Compound & Space group & Case & Functional & Result \\
\hline
Sn3Ge4Se2Te5 & Cm & S substituting for Te (site 4 of 5), 20% S & AM05 & calculated HOMO-LUMO gap 0.138 eV \\
Mg$_{2}$ZnS$_{2}$Se(100) surface & No. 36 & 6.0 Å thick layer & HSE06 & surface energy per unit area 0.60 J/m2 \\
CaPd$_{2}$SiP & No. 107 & - & r2SCAN & volume 17.0 Å³/atom \\
Zr$_{3}$Co$_{2}$Cu$_{3}$ & No. 157 & - & r²SCAN+rVV10 & average DOS within approximately ±0.4 eV of the Fermi level 0.782 states/eV per atom \\